YFe₂GeC (space group No. 63) | DFT-r2SCAN | shear modulus G 77 GPa | E-modulus 194 GPa
Cs₂BaTe₂ (space group No. 72) | r2SCAN+rVV10 | shear modulus G 3 GPa | E-modulus 9 GPa
NbMoO5F (space group Pm) | r2SCAN+rVV10 | shear modulus G 47.6 GPa | E-modulus 113 GPa
Ta₂NiH₃ (space group No. 227) | DFT-r2SCAN | shear modulus G 63 GPa | E-modulus 170 GPa
Cd₆TeSe₅ (space group No. 25) | r2SCAN+rVV10 | shear modulus G 14 GPa | E-modulus 39 GPa
Ta₃Te (space group No. 12) | DFT-r2SCAN | shear modulus G 22 GPa | E-modulus 56 GPa
ZrTi2Nb (space group P6/mmm) | DFT-r2SCAN | shear modulus G 33 GPa | E-modulus 89 GPa
Sr₂CrMn₂P₂O₂ (space group No. 139) | DFT-r2SCAN | shear modulus G 58 GPa | E-modulus 138 GPa
FeO(OH)·H2O (space group P21/c) | r2SCAN+U+rVV10 | shear modulus G 56 GPa | E-modulus 142 GPa
V₃C₂ (space group No. 63) | DFT-r2SCAN | shear modulus G 173 GPa | E-modulus 433 GPa
MgGeSb2 (space group I-42d) | r2SCAN+rVV10 | shear modulus G 20 GPa | E-modulus 53 GPa
CoNi₄Rh₆Be₄Al (space group No. 123) | DFT-r2SCAN | shear modulus G 100 GPa | E-modulus 259 GPa
Rh₄As₃ (space group No. 62) | DFT-r2SCAN | shear modulus G 62 GPa | E-modulus 167 GPa
Sb2Se2S (space group R-3m) | r2SCAN+D4 | shear modulus G 21 GPa | E-modulus 52 GPa
CeOs₂ (space group No. 194) | DFT-r2SCAN | shear modulus G 22 GPa | E-modulus 65 GPa
K₂CoO₃ (space group No. 11) | DFT-r2SCAN | shear modulus G 17 GPa | E-modulus 45 GPa
La₃Co₄Ni₁₁ (space group No. 65) | DFT-r2SCAN | shear modulus G 52 GPa | E-modulus 139 GPa
CrFe₇Be₁₅Si (space group No. 160) | DFT-r2SCAN | shear modulus G 159 GPa | E-modulus 356 GPa
Ag3VO4 (space group R3c) | DFT-r2SCAN | shear modulus G 10 GPa | E-modulus 29 GPa
AgNbF6 (space group Fm-3m) | DFT-r2SCAN | shear modulus G 5 GPa | E-modulus 15 GPa
Ba₄Mn₂TiSbO₁₁ (space group No. 109) | DFT-r2SCAN | shear modulus G 80 GPa | E-modulus 197 GPa
Tm₄OsTe (space group No. 62) | DFT-r2SCAN | shear modulus G 32.5 GPa | E-modulus 83 GPa
AlSbO₄ (space group No. 113) | DFT-r2SCAN | shear modulus G 132 GPa | E-modulus 329 GPa
Ca5As8 (space group C2/m) | DFT-r2SCAN | shear modulus G 34 GPa | E-modulus 82 GPa
Li₄Mn₈Fe₃AlO₁₆ (space group No. 6) | r2SCAN+U | shear modulus G 34 GPa | E-modulus 90 GPa
CuV₂S₄ (space group No. 227) | DFT-PBEsol | shear modulus G 36 GPa | E-modulus 97 GPa
spinel MnFe₂O₄ (space group No. 227) | r2SCAN+U+rVV10 | shear modulus G 64 GPa | E-modulus 171 GPa
beta1-Cu3Al (space group Fm-3m) | DFT-r2SCAN | shear modulus G 43 GPa
Pb₆S₅ (space group No. 12) | r2SCAN+rVV10 | shear modulus G 19 GPa | E-modulus 51 GPa
LiMg₂AlTe₄ (space group No. 121) | r2SCAN+rVV10 | shear modulus G 14 GPa | E-modulus 36 GPa
Ti₂CuZn₃ (space group No. 194) | DFT-r2SCAN | shear modulus G 76 GPa | E-modulus 189 GPa
V₁₀Si₆B (space group No. 162) | DFT-r2SCAN | shear modulus G 146 GPa | E-modulus 357 GPa